In experiments on HgS (red, hexagonal, P3121), the refractive index is 3.2 (at 589 nm, higher of two listed values).
Task: estimate the r2SCAN+rVV10 result for rock-salt mercury sulfide.
Answer: spectral reflectance at 589 nm 34.31 %, refractive index at 589 nm 3.766, refractive index at 193 nm 1.092 and optical extinction coefficient at a wavelength of 193 nm 1.423

Task: estimate the r²SCAN result for trigonal HfTaV in P3m1 (remark: doubtful).
Answer: spectral reflectance at 589 nm 53.53 %, refractive index at 589 nm 3.288, optical extinction coefficient at a wavelength of 589 nm 3.149, refractive index at 193 nm 1.418 and optical extinction coefficient at a wavelength of 193 nm 2.370

Task: estimate the rMS-RPBEl result for orthorhombic ordered Mo0.5W0.5TlO4 in Immm.
Answer: spectral reflectance at 589 nm 13.75 %, refractive index at 589 nm 2.080, optical extinction coefficient at a wavelength of 589 nm 0.399, refractive index at 193 nm 1.554 and optical extinction coefficient at a wavelength of 193 nm 0.977

Q: What does GGA-PBEsol give for Ga6AlInAs6Sb2 in Pm?
A: The spectral reflectance at 589 nm is 44.27 %, the refractive index at 589 nm is 4.444, the optical extinction coefficient at a wavelength of 589 nm is 1.503, the refractive index at 193 nm is 0.939 and the optical extinction coefficient at a wavelength of 193 nm is 2.459.

Q: What does GGA-PBEsol give for Ta12Os3Ru in I4/mmm?
A: The spectral reflectance at 589 nm is 52.67 %, the refractive index at 589 nm is 3.277, the optical extinction coefficient at a wavelength of 589 nm is 3.066, the refractive index at 193 nm is 1.560 and the optical extinction coefficient at a wavelength of 193 nm is 2.954.

Task: estimate the GGA-PBEsol result for monoclinic TiNi2Si6 in C2/m.
Answer: spectral reflectance at 589 nm 51.25 %, refractive index at 589 nm 3.966, optical extinction coefficient at a wavelength of 589 nm 2.807, refractive index at 193 nm 1.495 and optical extinction coefficient at a wavelength of 193 nm 2.918

Q: What does r²SCAN give for tetragonal Ba2LiAg3Ge4 in P-4m2?
A: The spectral reflectance at 589 nm is 58.52 %, the refractive index at 589 nm is 1.351, the optical extinction coefficient at a wavelength of 589 nm is 2.738, the refractive index at 193 nm is 1.133 and the optical extinction coefficient at a wavelength of 193 nm is 1.709.

Task: estimate the GGA-PBEsol result for orthorhombic Ba2Mg6Si2Ge in Amm2.
Answer: spectral reflectance at 589 nm 55.95 %, refractive index at 589 nm 3.689, optical extinction coefficient at a wavelength of 589 nm 3.393, refractive index at 193 nm 0.578 and optical extinction coefficient at a wavelength of 193 nm 1.623

As measured, GeO2 (P42/mnm) has a refractive index of 2.05 (tetragonal, rutile).
Q: What does HSE06+BSE give for rutile germanium dioxide?
A: The spectral reflectance at 589 nm is 10.99 % and the refractive index at 589 nm is 1.992.

Task: estimate the GGA-PBEsol result for tetragonal CoRhNi4Si6 in I4/mmm.
Answer: spectral reflectance at 589 nm 52.37 %, refractive index at 589 nm 2.580, optical extinction coefficient at a wavelength of 589 nm 2.975, refractive index at 193 nm 2.639 and optical extinction coefficient at a wavelength of 193 nm 3.427

Task: estimate the r²SCAN result for monoclinic Sc2Zn2Si in C2/m.
Answer: spectral reflectance at 589 nm 48.70 %, refractive index at 589 nm 2.960, optical extinction coefficient at a wavelength of 589 nm 2.720, refractive index at 193 nm 1.181 and optical extinction coefficient at a wavelength of 193 nm 2.257

Task: estimate the HSE06+BSE result for monoclinic CaMg2Al2N4 in Cm.
Answer: spectral reflectance at 589 nm 16.21 % and refractive index at 589 nm 2.348

Q: What does rev-vdW-DF2 give for monoclinic ZnPI in P2_1/m?
A: The spectral reflectance at 589 nm is 23.15 %, the refractive index at 589 nm is 2.835, the optical extinction coefficient at a wavelength of 589 nm is 0.219, the refractive index at 193 nm is 1.796 and the optical extinction coefficient at a wavelength of 193 nm is 1.725.

Q: What does GGA-PBEsol give for orthorhombic Nb5Ru in Cmmm?
A: The spectral reflectance at 589 nm is 67.88 %, the optical extinction coefficient at a wavelength of 589 nm is 4.597, the refractive index at 193 nm is 0.961 and the optical extinction coefficient at a wavelength of 193 nm is 2.761.

Task: estimate the GGA-PBEsol result for hexagonal TiCoSi in P-62m.
Answer: spectral reflectance at 589 nm 56.92 %, refractive index at 589 nm 3.574, refractive index at 193 nm 1.933 and optical extinction coefficient at a wavelength of 193 nm 2.046

Task: estimate the r²SCAN result for monoclinic Y8CoAg2 in C2/m.
Answer: spectral reflectance at 589 nm 50.81 %, refractive index at 589 nm 2.624, optical extinction coefficient at a wavelength of 589 nm 2.864, refractive index at 193 nm 1.081 and optical extinction coefficient at a wavelength of 193 nm 1.472